DFT results

SiF$_{2}$(OH)(CH$_{3}$) + S(O)$_{2}$(OH)(OOH) reaction yielding SiF$_{2}$(OH)(OCH$_{3}$) + H$_{2}$SO$_{4}$ in water, solutes in molecular (undissociated) form, 1 M in pure water, implicit solvation only
functional: ωB97M-V/C-PCM//B3LYP-D4
remark: checked against only a few measurements
G(products) − G(reactants) at 25 °C: -338.8 kJ/mol